Computed values

amorphous Ta2O5 film surface with an areal OH density of 4.7/nm², trimethoxy(propyl)silane adsorbed, A = 1.27 nm², P = 10 Pa by transition-state theory on r²SCAN+rVV10 (remark: not checked against measurements; one patch of a glass that a learned potential made; the slab has a lower form) -> log10 of the equilibrium fractional coverage by the intact molecule, ignoring reactions (250 °C) -2.8